## WMo3Se4S4 (P3m1)
r2SCAN+rVV10 results
W-projected ⟨ω_ph⟩: 174 cm-1
Mo-projected ⟨ω_ph⟩: 238 cm-1
Se-projected ⟨ω_ph⟩: 201 cm-1
S-projected ⟨ω_ph⟩: 311 cm-1

## K3TaF8 (potassium octafluorotantalate) (P6_3mc)
HSE06 results
ε_∞: 2.07
refr. index: 1.44
birefringence magnitude: 0.004
reflectance in the transparent region below the gap: 0.033
electronic polarizability α_e: 11.5 Å³ per formula unit

## ZnTa2O6 (zinc tantalate) (P4_2/mnm)
r2SCAN results
remark: without LO-TO splitting
ω_max(Γ): 890 cm-1

## gamma-copper pyrovanadate, at 300 K
r2SCAN results
median mean free path of heat carriers: 22 nm
median speed of heat-carrying phonons: 2.7 km/s
median phonon lifetime (heat-carrying modes): 7.3 ps

## ZrNiBi (F-43m)
PBEsol + spin-orbit coupling results
unscreened plasma frequency: 4.0 eV
RMS Fermi speed: 0.43 ×10⁶ m/s
total DOS at the Fermi level (both spins): 0.65 per eV per atom
electron–phonon mass-enhancement parameter λ: 0.61
transport e-ph coupling strength (λ_tr): 0.77
median phonon energy weighted by α_tr²F(ω)/ω: 10 meV

## Ru2CrGe (Fm-3m)
r2SCAN results
volume: 13.3 Å³/atom

## Ag4SnP10 (R3m)
r2SCAN results
average phonon frequency: 240 cm-1
Debye temp. (from avg. phonon frequency): 460 K
largest gap in the phonon spectrum: 45 cm-1
zero-point energy: 44.6 meV/atom
specific heat capacity at constant volume c_V (T = 298 K): 0.379 kJ/(kg K)

## chalcopyrite magnesium germanium phosphide
r2SCAN results
F_vib(50 K): 47 meV/atom
F_vib(100 K): 45 meV/atom
F_vib(200 K): 32 meV/atom
F_vib(298 K): 11 meV/atom
F_vib(600 K): -96 meV/atom
F_vib(1000 K): -294 meV/atom

## Ga4Sb3As (P-43m), electron transport
HSE06 + spin-orbit coupling results
(PF/τ)_max (600 K, abs(S) ≥ 100 μV/K): 4.4 ×10¹⁰ W/(m K² s)
(PF/τ)_max (900 K, abs(S) ≥ 100 μV/K): 11 ×10¹⁰ W/(m K² s)

## Mn2GaCr3Se8 (R-3m), at 300 K
r2SCAN results
wavenumber below which vibrational modes carry 50% of the heat current: 41 cm-1
wavenumber below which vibrational modes carry 90% of the heat current: 108 cm-1

## YAgSn (P63mc), holes
HSE06 + spin-orbit coupling results
thermopower at 900 K for a doping level of 1e+18 cm⁻³: -28 μV K⁻¹
thermopower at 900 K for a doping level of 1e+19 cm⁻³: -28 μV K⁻¹
thermopower at 900 K for a doping level of 1e+20 cm⁻³: -25 μV K⁻¹
thermopower at 900 K for a doping level of 1e+21 cm⁻³: 27 μV K⁻¹

## BaLa2PtO5 (P4/mbm)
r2SCAN results
u_rms,∥c(Ba, 298 K): 0.103 angstrom
√⟨u_⊥c²⟩ of Ba at 298 K: 0.103 angstrom
u_rms,∥c(La, 298 K): 0.076 angstrom
√⟨u_⊥c²⟩ of La at 298 K: 0.068 angstrom
u_rms,∥c(Pt, 298 K): 0.056 angstrom
√⟨u_⊥c²⟩ of Pt at 298 K: 0.067 angstrom

## BaCu2SnS4 (CBTS) (P3_121), electron transport
HSE06 + spin-orbit coupling results
max. power factor/τ (T = 300 K): 1.8 ×10¹⁰ W/(m K² s)
max. power factor/τ (T = 600 K): 4.7 ×10¹⁰ W/(m K² s)
max. power factor/τ (T = 900 K): 7.7 ×10¹⁰ W/(m K² s)

## Li2O2 (lithium peroxide) (P-62m), electron transport
r2SCAN + spin-orbit coupling results
thermopower at 600 K for a doping level of 1e+18 cm⁻³: -768 μV K⁻¹
thermopower at 600 K for a doping level of 1e+19 cm⁻³: -569 μV K⁻¹
thermopower at 600 K for a doping level of 1e+20 cm⁻³: -373 μV K⁻¹
thermopower at 600 K for a doping level of 1e+21 cm⁻³: -190 μV K⁻¹

## Ca3Sn2O7 (Cmc21), at 600 K
r2SCAN results
wavenumber below which modes carry 50% of the heat in a polycrystal with 100 nm grains: 70 cm-1
wavenumber below which modes carry 90% of the heat in a polycrystal with 100 nm grains: 297 cm-1

## PtP2O6 (Pmna), electrons
HSE06 + spin-orbit coupling results
thermopower at 300 K for a doping level of 1e+18 cm⁻³: -699 μV K⁻¹
thermopower at 300 K for a doping level of 1e+19 cm⁻³: -500 μV K⁻¹
thermopower at 300 K for a doping level of 1e+20 cm⁻³: -303 μV K⁻¹
thermopower at 300 K for a doping level of 1e+21 cm⁻³: -117 μV K⁻¹